protactinium (Pa) in I4/mmm
functional: DFT-r2SCAN
orbital-resolved DOS at E_F for Pa 6d (eV⁻¹ per Pa atom): 0.53
orbital-resolved DOS at E_F for Pa 5f (eV⁻¹ per Pa atom): 1.49